First-principles data

With hybrid DFT (HSE06), we obtain for an In atom (bonded to 4 O at 2.00 to 2.47 Å and 1 N at 2.15 Å; bonded to the added N; 0.1 Å into the amorphous SiO2 from the interface) at an O vacancy with added N (charge 0; spin moment 1 μB; 1.3 Å into the amorphous InGaZnO4 from the interface) in a stack of amorphous SiO2 on amorphous InGaZnO4 (remark: one small model of the interface) a ground-state IAO charge of In of 1.25 e.